First-principles data

At the PET-MAD-S 1.6 (machine-learned potential) level, Hf2MoSiC4 (space group P3m1, trigonal) (P3m1 order with 10% unlike pairs) shows a heat of formation of -0.06 eV/atom.

According to SevenNet-l3i5 (machine-learned potential), Ba3SrTa2O9 (space group P-3m1, trigonal) has a heat of formation of -2.98 eV/atom.